Calculated properties

B2C2FeMn3 (space group Pm) / r2SCAN+rVV10 (remark: doubtful: the cell and its end members may not have kept one structure) / energy of mixing ΔE_mix (reference states: Mn3FeB4 and Mn3FeC4, both in space group Pm): 40.83 meV atom⁻¹